formula, observed, functional, cohesion energy [eV per atom]
B2 rubidium hydride, RbH (Fm-3m): cohesive energy = 1.82 eV per atom, AFQMC, 1.804